DFT results

1. ZrS3 (zirconium trisulfide) in P21/m: r2SCAN+rVV10 G-modulus 26 GPa, Young's modulus 65 GPa
2. Ti3Te2O12 in P321: r²SCAN G-modulus 57 GPa, Young's modulus 142 GPa
3. Ba6Mg19In4 in C2/m: r²SCAN G-modulus 23 GPa, Young's modulus 56 GPa
4. Ti2Zn5Al in I4/mmm: r²SCAN G-modulus 67 GPa, Young's modulus 168 GPa